DFT results

USi2B2 in No. 139 by r²SCAN -> magnetic moment 0.56 μ_B/atom
MnSn2F6 in No. 84 by r2SCAN+U -> magnetic moment 0.00 μ_B/atom
Mn9Pd10Pb in No. 83 by r²SCAN -> magnetic moment 0.23 μ_B/atom
Mg2Zr6Pt in No. 139 by GGA-PBE -> magnetic moment 0.00 μ_B/atom